First-principles data

compound; symmetry; theory; remark; result
Sr2ZnRhO6; P21/c; r2SCAN and HSE06; -; static dielectric constant κ 32.8
BaIn(BF4)F2; P1; DFT-r2SCAN; signs depend on the cell's orientation; "piezoelectric stress coefficient e31 -0.21 C m⁻²; piezoelectric stress coefficient e32 -0.15 C m⁻²; piezoelectric stress coefficient e33 0.13 C m⁻²; piezoelectric stress coefficient e34 -0.07 C m⁻²; piezoelectric stress coefficient e35 0.10 C m⁻²; piezoelectric stress coefficient e36 -0.06 C m⁻²"